[DFT-HSE06] cubic barium gold antimonide Ba2AuSb in #225: theoretical band gap = 0.96 eV
[DFT-HSE06] KGeSb in R-3m: theoretical band gap = 0.84 eV
[DD-RSH-CAM with spin-orbit coupling] hexagonal WSi2N4 in #194: theoretical band gap = 2.90 eV
[DFT-HSE06] orthorhombic MoSb2O6 in #41: theoretical band gap = 2.56 eV